First-principles data

orthorhombic SbTaCl8 (space group Cmmm, orthorhombic), at 1 GPa
functional: HSE06@PBE
theoretical minimum direct band gap: 2.150 eV

monoclinic Au2BiSbSe4 (space group Cc, monoclinic)
functional: PBE
avg. 1NN shell distance (Se site): 2.536 Å